r²SCAN gives ordered Zr2.5Ti2.5Ge3 (space group Amm2) a states at the Fermi level per eV per atom of its element (Zr 4d) of 0.50, a states at the Fermi level per eV per atom of its element (Ti 3d) of 0.93, a states at the Fermi level per eV per atom of its element (Ge 4s) of 0.004 and a states at the Fermi level per eV per atom of its element (Ge 4p) of 0.060.
r²SCAN predicts that Ce3Pr2NdN6 (space group C2/m) (remark: 4f levels left out) has a calculated band gap of 0.0 eV.